| compound | space group | system | theory | remark | result |
|---|---|---|---|---|---|
| trigonal Cu2SnP2 | P-3m1, no. 164 | (10-11) slab, 11.8 Å thick film | DFT-LDA | - | density of states within about 0.2 eV of the Fermi level 0.421 states/eV per atom |
| rhombohedral In5Te2SeS2 | R-3m, no. 166 | - | PET-OMAD-S (machine-learned potential) | - | lowest optical phonon at the zone centre (negative if imaginary) 36.65 cm⁻¹ |
| Pd3CuZn | Cmcm | (010) surface, 8.3 Å film | HSE12s | doubtful: it includes the strain energy of another functional's geometry | surface energy 1.4 J/m² |
| Nb5Si3 | Fmmm | Zn substituting for Nb (site 3 of 3), 1 in 20 | r2SCAN+SOC | - | density of states within about 0.4 eV of the Fermi level 0.367 states/eV per atom |
| anti-rutile Ti2N | - | (001) slab, 7.5 Å thick film | DFT (r2SCAN) | - | work function 3.1 eV |
| triclinic BiN9 | P-1, no. 2 | oxygen dopant on a nitrogen site (site 1 of 9), substituted fraction x = 1/36 | MACE-MPA-0+D3(BJ) (machine-learned potential) | - | substitution energy -1.4 eV |
| monoclinic AgHgPS4 | Pc, no. 7 | tellurium dopant on a sulfur site (site 1 of 4), substituted fraction x = 1/16 | DFT (r2SCAN) | - | lattice constant a 6.359 Å; lattice constant b 6.594 Å; lattice constant c 9.876 Å; mean distance from the doped site to its nearest neighbour 2.462 Å; change in volume per atom 3.138 % |
| cubic ordered Cs0.75K0.25Au | Im-3m, no. 229 | - | MS2 | - | volume 37 Å³ per atom |